First-principles data

- adsorbate-free α-Al2O3(0001), ordered monolayer of the carboxylic acid C7H6O2 (R-COOH → RCOO* + H*, R = phenyl, H* on a surface anion), 5.11 molecules per square nanometre, with 2 in the computational cell: rev-vdW-DF2 mean number of bonds to the surface 1.5 per molecule, mean bond length from the molecule's O to the surface's Al 1.93 Å
- (110) face of bare tungsten, ordered monolayer of the thiol C6H6S (R-SH → RS* + ½ H2, R = phenyl), 4.72 molecules per square nanometre, with 2 in the computational cell: rev-vdW-DF2 mean number of bonds to the surface 3 per molecule, mean bond length from the molecule's S to the surface's W 2.45 Å
- (111) face of bare gold, ordered monolayer of the phosphonic acid C6H7O3P (R-PO(OH)2 → RPO3H* + ½ H2, R = phenyl), 4.58 molecules per square nanometre, with 2 in the computational cell: rev-vdW-DF2 (remark: without the herringbone reconstruction) mean number of bonds to the surface 2 per molecule, mean bond length from the molecule's O to the surface's Au 2.27 Å
- bare monoclinic HfO2(-111), ordered monolayer of the sulfonic acid C6H6O3S (R-SO3H → RSO3* + H*, R = phenyl, H* on a surface anion), 2.29 molecules per nm², 1 per cell: rev-vdW-DF2 mean number of bonds to the surface 2 per molecule, mean bond length from the molecule's O to the surface's Hf 2.21 Å
- (0001) surface of β-Si3N4 with OH and NH coverages of 6.0 and 6.0 nm⁻², ordered monolayer of the silanetriol C2H8O3Si (O-H* + R-Si(OH)3 → O-Si(OH)2R* + H2O, R = ethyl), 2 molecules per square nanometre, with 1 in the computational cell: rev-vdW-DF2 (remark: the silanes aren't cross-linked) mean number of bonds to the surface 1 per molecule, bond length from the molecule's Si to the surface's O 1.66 Å
- clean monoclinic WO3(001), ordered monolayer of the phosphonic acid C6H7O3P (R-PO(OH)2 → RPO3H* + H*, R = phenyl, H* on a surface anion), 1.84 molecules per square nanometre, with 1 in the computational cell: rev-vdW-DF2 (remark: protons moved, so the layer isn't quite the equation's product) mean number of bonds to the surface 1 per molecule, bond length from the molecule's O to the surface's W 2.12 Å
- (111) face of bare silver, ordered monolayer of the thiol C6H6S (R-SH → RS* + ½ H2, R = phenyl), 4.63 molecules per square nanometre, with 2 in the computational cell: rev-vdW-DF2 (remark: without the metal adatoms that real thiolates bind) mean number of bonds to the surface 3 per molecule, mean bond length from the molecule's S to the surface's Ag 2.60 Å
- (111) face of bare copper, ordered monolayer of the sulfonic acid C6H6O3S (R-SO3H → RSO3* + ½ H2, R = phenyl), 5.21 molecules per square nanometre, with 2 in the computational cell: rev-vdW-DF2 mean number of bonds to the surface 2.5 per molecule, mean bond length from the molecule's O to the surface's Cu 2.06 Å
- clean Cu2O(111), ordered monolayer of the phosphonic acid C6H2F5O3P (R-PO(OH)2 → RPO3H* + H*, R = pentafluorophenyl, H* on a surface anion), 2.15 molecules per square nanometre, with 2 in the computational cell: rev-vdW-DF2 (remark: a non-stoichiometric surface may be more stable; a proton has passed between the heads, so the equation gives their average form; includes a rearrangement of the surface) mean number of bonds to the surface 2 per molecule, mean bond length from the molecule's O to the surface's Cu 1.94 Å
- (0001) face of bare cobalt, ordered monolayer of the amine C6H7N (R-NH2 → RNH2*, R = phenyl), 3.81 molecules per square nanometre, with 2 in the computational cell: rev-vdW-DF2 mean number of bonds to the surface 1 per molecule, mean bond length from the molecule's N to the surface's Co 2.14 Å
- (110) face of bare molybdenum, ordered monolayer of the phosphonic acid C2H7O3P (R-PO(OH)2 → RPO3H* + ½ H2, R = ethyl), 4.09 molecules per square nanometre, with 2 in the computational cell: rev-vdW-DF2 mean number of bonds to the surface 3 per molecule, mean bond length from the molecule's O to the surface's Mo 2.27 Å
- α-quartz SiO2(0001) with 9.7 geminal silanols per nm², ordered monolayer of the silanetriol C6H8O3Si (O-H* + R-Si(OH)3 → O-Si(OH)2R* + H2O, R = phenyl), 4.87 molecules per nm², 2 per cell: rev-vdW-DF2 (remark: the silanes aren't cross-linked; includes a rearrangement of the surface) mean number of bonds to the surface 1 per molecule, mean bond length from the molecule's Si to the surface's O 1.63 Å
- bare anatase TiO2(101), ordered monolayer of the carboxylic acid C3H6O2 (R-COOH → RCOO* + H*, R = ethyl, H* on a surface anion), 2.58 molecules per nm², 1 per cell: rev-vdW-DF2 mean number of bonds to the surface 2 per molecule, mean bond length from the molecule's O to the surface's Ti 2.07 Å
- clean monoclinic ZrO2(-111), ordered monolayer of the carboxylic acid C3H6O2 (R-COOH → RCOO* + H*, R = ethyl, H* on a surface anion), 4.51 molecules per square nanometre, with 2 in the computational cell: rev-vdW-DF2 mean number of bonds to the surface 1.5 per molecule, mean bond length from the molecule's O to the surface's Zr 2.20 Å
- clean TiN(100), ordered monolayer of the thiol C2H6S (R-SH → RS* + ½ H2, R = ethyl), 3.74 molecules per square nanometre, with 1 in the computational cell: rev-vdW-DF2 mean number of bonds to the surface 2 per molecule, mean bond length from the molecule's S to the surface's Ti 2.64 Å
- (0001) face of bare ruthenium, ordered monolayer of the phosphonic acid C6H7O3P (R-PO(OH)2 → RPO3H* + ½ H2, R = phenyl), 3.17 molecules per square nanometre, with 1 in the computational cell: rev-vdW-DF2 mean number of bonds to the surface 3 per molecule, mean bond length from the molecule's O to the surface's Ru 2.23 Å
- (2×1)-reconstructed Ge(100) surface with each dimer atom capped by a single H, ordered monolayer of the alkene C8H8 (Ge-H* + R-CH=CH2 → Ge-CH2CH2R*, R = phenyl), 3.13 molecules per square nanometre, with 2 in the computational cell: rev-vdW-DF2 mean number of bonds to the surface 1 per molecule, mean bond length from the molecule's C to the surface's Ge 2.00 Å
- Si(111), with one H on each top Si atom, ordered monolayer of the alkene C8H8 (Si-H* + R-CH=CH2 → Si-CH2CH2R*, R = phenyl), 3.91 molecules per nm², 2 per cell: rev-vdW-DF2 mean number of bonds to the surface 1 per molecule, mean bond length from the molecule's C to the surface's Si 1.92 Å
- bare wurtzite ZnO(10-10), ordered monolayer of the phosphonic acid C7H9O3P (R-PO(OH)2 → RPO3H* + H*, R = benzyl, H* on a surface anion), 2.39 molecules per square nanometre, with 2 in the computational cell: rev-vdW-DF2 (remark: protons moved, so the layer isn't quite the equation's product) mean number of bonds to the surface 2 per molecule, mean bond length from the molecule's O to the surface's Zn 1.97 Å